Computed values

Mg3N in P6322
functional: MACE-MPA-0 (machine-learned potential)
average volume per atom: 15.6 Å^3/atom